Computed values

Ru₂AlGe (space group No. 225) was studied in r2SCAN, where its formation energy equals -0.51 eV/atom.

Within HSE06, Ge₃As₂Se₆ (space group No. 166) is found to have a calculated E_gap of 0.60 eV.

Within HSE06, Mg₂AsN₃ (space group No. 44) is found to have a calculated lowest direct bandgap of 2.65 eV.

V₅C₂ (space group No. 12) was studied in r2SCAN, where its mean atomic volume equals 11.3 Å^3/atom.

GaSiO₃ (space group No. 15) was studied in G0W0 from r2SCAN, where its calculated QP gap at the G0W0 level equals 5.48 eV.

A (20-3) slab of La₅Te₅S₂ (space group No. 12) was studied in r2SCAN+rVV10, where its workfunction equals 3.98 eV.

ZnBe₂Te₃ (space group No. 9) was studied in DD-r2SCANH with spin-orbit coupling, where its calculated E_gap equals 2.75 eV.

Within r2SCAN, the (110) surface of NiRhAs (space group P4/nmm) (no spin) is found to have a surface energy σ of 1.46 J/m².

Within r2SCAN, L12 ScGa3 (space group Pm-3m) is found to have a modulus of rigidity of 42 GPa and a modulus of elasticity of 108 GPa.

Sr3Pd3Sn (space group Cmcm) was studied in r2SCAN+rVV10, where its modulus of rigidity equals 20 GPa and its modulus of elasticity equals 53 GPa.

TiNbSbO₆ (space group No. 2) was studied in r2SCAN, where its formation energy equals -2.65 eV/atom.

ludwigite-type Ni₂AlO₂(BO₃) was studied in r2SCAN+U, where its largest atomic magnetic moment equals 1.69 Bohr magnetons, its magnetisation μ0M equals 0.00 T and its energy gain of the FM state over the most stable alternative spin configuration equals -6 meV per magnetic atom.